{"formula": "KCuTiN2", "sg": "P-4m2, No. 115", "case": "-0.5% equibiaxial strain in (001)", "xc": "DFT (PBEsol)", "(001) out-of-plane strain [%]": 0.211}
{"formula": "TiTaN2", "sg": "P4/mmm, No. 123", "case": "+2% equibiaxial strain in (001)", "xc": "DFT (PBEsol)", "(001) out-of-plane strain [%]": -0.676}
{"formula": "SnCd3Se2Te2", "sg": "P4mm, No. 99", "case": "+1% equibiaxial strain in (001)", "xc": "rev-vdW-DF2", "(001) out-of-plane strain [%]": -0.545}
{"formula": "tetragonal hafnium oxide", "case": "-2.4% equibiaxial strain in (001)", "xc": "DFT (PBEsol)", "(001) out-of-plane strain [%]": 1.179}
{"formula": "Ti4Ni3P8", "sg": "P-4m2, No. 115", "case": "-1.6% equibiaxial strain in (001)", "xc": "DFT (PBE)", "(001) out-of-plane strain [%]": 1.599}
{"formula": "Cs2Cu2TiSe4", "sg": "P4_2/mcm, No. 132", "case": "-3% equibiaxial strain in (001)", "xc": "DFT (PBEsol)", "(001) out-of-plane strain [%]": 2.712}
{"formula": "β-cristobalite silica", "sg": "I-42d, No. 122", "case": "+0.5% equibiaxial strain in (001)", "xc": "DFT (PBE)", "(001) out-of-plane strain [%]": -0.200}